At the r²SCAN level, Ni4B3 (Pnma) shows a 3d-projected local density of states at the Fermi level per eV per nickel atom of 0.47 and a 2p-projected local density of states at the Fermi level per eV per boron atom of 0.22.